First-principles data

compound; space group; system; expt.; theory; remark; result
PdPtV6; #200; -0.75% biaxial strain in the (001) plane; -; PBEsol; -; "density of states N(E) averaged over approximately EF ± 0.2 eV 1.383 states/eV per atom; strain energy per atom 2.197 meV/atom; average in-plane stress (tensile positive) -3.482 GPa"
alpha-Ti; P63/mmc; -; -; LDA; -; "density of states N(E) averaged over approximately EF ± 0.2 eV 1.059 states/eV per atom; mean Fermi velocity ⟨vF⟩ 2.495 10⁵ m/s"
In2O; Pn-3m; -; -; MS2; -; density of states N(E) averaged over approximately EF ± 0.2 eV 0.478 states/eV per atom
AuGaSSe; Cm; -1% biaxial strain in the (001) plane; -; PBE+D3(BJ); doubtful; density of states N(E) averaged over approximately EF ± 0.2 eV 0.213 states/eV per atom
AlCoNiTi; #99; on the lattice of TiRhCoAl; -; PBE; -; "density of states N(E) averaged over approximately EF ± 0.2 eV 0.729 states/eV per atom; mean Fermi velocity ⟨vF⟩ 2.784 10⁵ m/s; spin polarisation of the electronic states near the Fermi level 13.33 %; largest single-site spin moment (m_max) 0.864 Bohr magnetons; direction-averaged Drude plasma frequency 3.806 eV; unscreened plasma energy in the basal plane 4.019 eV"
NbTe4W; #187; -; -; optB86b-vdW; -; density of states N(E) averaged over approximately EF ± 0.2 eV 0.593 states/eV per atom
Al5Co2Ni3; #65; -; -; rev-vdW-DF2; -; density of states N(E) averaged over approximately EF ± 0.2 eV 0.459 states/eV per atom
face-centered cubic aluminum; -; -; shear modulus 25.5 GPa (293 K, 99.99% purity), Young's modulus 72 GPa (pure, soft), C11 108 GPa (fcc, single crystal, 298 K), C12 61.3 GPa (fcc); PBE+D3(BJ); -; "density of states N(E) averaged over approximately EF ± 0.2 eV 0.377 states/eV per atom; mean Fermi velocity ⟨vF⟩ 14.84 10⁵ m/s; G_Hill 39.85 GPa; Hill Young's modulus EH 103.8 GPa; C11 132.3 GPa; C12 65.01 GPa"